First-principles data

According to GGA-PBE, Li6O2ClI (space group P4/mmm) has an orientationally averaged effective hole mass (harmonic average) of 1.103 m₀.